LC-ωPBE predicts that FeF$_{4}$ [Cmmm, #65] (ε_[100] = +1.5%, uniaxial) (remark: not the ground state) has a largest single-site spin moment (m$_{max}$) of 3.246 Bohr magnetons.
AK13 predicts that elpasolite Cs$_{2}$KCuF$_{6}$ has a largest single-site spin moment (m$_{max}$) of 1.121 Bohr magnetons.
r2SCAN gives Fe$_{3}$Cd [Cmmm, #65] (remark: doubtful: a reported test of magnetic order or of stability may not show what is said of it) a largest single-site spin moment (m$_{max}$) of 2.874 Bohr magnetons.
mBEEF gives AuCrS2 [R-3m] (+2% biaxial strain in the (10-10) plane, other dimensions held) a largest single-site spin moment (m$_{max}$) of 3.100 Bohr magnetons.
HSE12 gives Ba2V3O9 [P21] a largest single-site spin moment (m$_{max}$) of 0.788 Bohr magnetons.
LDA gives Rb$_{2}$VF$_{4}$ [I4/mmm, #139] (under biaxial strain of +1% in the (001) plane) a largest single-site spin moment (m$_{max}$) of 2.589 Bohr magnetons.
PBEsol gives ZnCrF$_{6}$ [R$\bar{3}$, #148] (ε_[0001] = +2.4%, uniaxial) a largest single-site spin moment (m$_{max}$) of 1.714 Bohr magnetons, a strain energy of 1.439 meV/atom and a uniaxial tensile stress (negative in compression) of 1.642 GPa.
mBJ predicts that Sr$_{2}$CrTaO$_{6}$ [I4/m, #87] (remark: not the ground state) has a largest single-site spin moment (m$_{max}$) of 2.699 Bohr magnetons.
r2SCAN+rVV10 predicts that Ag$_{2}$CoSnS$_{4}$ [I$\bar{4}$2m, #121] (under biaxial strain of +0.8% in the (100) plane) has a largest single-site spin moment (m$_{max}$) of 2.436 Bohr magnetons.
HSE06 predicts that CaReF$_{6}$ [R$\bar{3}$, #148] (under biaxial strain of -2% in the (11$\bar{2}$0) plane) has a largest single-site spin moment (m$_{max}$) of 1.804 Bohr magnetons, a strain energy of 2.034 meV/atom and an average of the two in-plane principal stresses (tension taken as positive) of -0.895 GPa.
PBEsol+U+SOC gives Pb2Mn2S3Te [Pm] (remark: not the ground state) a largest single-site spin moment (m$_{max}$) of 4.565 Bohr magnetons and a magnitude of the largest atomic orbital magnetic moment of 0.005 Bohr magnetons.
v2-sregTM predicts that Mg3Mn3Se4Te2 [P3m1] (+2% biaxial strain in the (0001) plane) (remark: not the ground state) has a largest single-site spin moment (m$_{max}$) of 4.423 Bohr magnetons.